[r²SCAN] Fe2CoSn (F-43m), interstitial Cl: volume that one added Cl atom takes up = 31.0 Å³, change of the cell's net moment with one Cl atom added = 3.55 μB
[r²SCAN+rVV10] CoNbO4 (I41md): computed band gap = 1.4 eV
[r²SCAN] Ca₃Rh₄Ge₄ (I4̄3m): elongation of the equilibrium shape = 1, flatness of the equilibrium shape = 1, mean surface energy of the equilibrium shape = 1.30 J/m², formation energy of a 5 nm particle = -0.635 eV per atom, sphericity of the equilibrium shape = 0.99, share of the equilibrium shape on {100} = 1 %
[r²SCAN] CoSn (101̄2) surface (P6₃/mmc): surface energy = 1.4 J/m2
[the study of doping limits (r²SCAN, against HSE06's band edges)] La₁₀Bi₈O₂₇ (P1): n-type doping limit below the conduction-band bottom = 0.83 eV, p-type doping limit above the valence-band top = 1.10 eV
[r²SCAN] HfIr₂Zn (Fm3̄m): net moment = 0.0 μB/atom
[r²SCAN+rVV10] Tl2CdBr8 (C2/m): energy of formation = -0.7 eV/atom
[r²SCAN+rVV10] CsNaSe (P4/nmm): net moment = 0.0 μB/atom